Computed values

| crystal | space group | case | theory | result |
|---|---|---|---|---|
| KSnAs | P6$_{3}$mc | +2% biaxial strain in (10$\bar{1}$0), no Poisson relaxation | HSE06@PBE | computed min. direct gap 0.565 eV |
| SiGe$_{3}$ | I$\bar{4}$2d | - | PBEsol | volume per atom 22 Å3/atom |
| K$_{2}$NbVS$_{4}$ | P$\bar{6}$m2 | - | HSE06 | computed E$_{gap}$ 0.4 eV |
| CsMg$_{3}$ZnPAs$_{2}$ | Pmm2 | - | PBEsol | bulk modulus B$_{0}$ 32 GPa |
| CuAlO$_{2}$ | I$\bar{4}$2d | - | LDA | computed E$_{gap}$ 0.0 eV |
| TiNiCu$_{2}$ | P2$_{1}$/m | (001) in-plane biaxial strain of -0.5% | PBEsol | volume per atom 12 Å3/atom |
| K2Au2ZrTe4 | C222 | - | HSE06 | volume per atom 33 Å3/atom |
| CoOF | P4$_{1}$2$_{1}$2 | lattice parameters set to TiOF values | PBEsol | average DOS within approximately ±0.4 eV of the Fermi level 0.961 states/eV per atom; spin polarization around the Fermi energy -38.59 %; max. atomic spin moment m$_{s}$ 1.629 μB |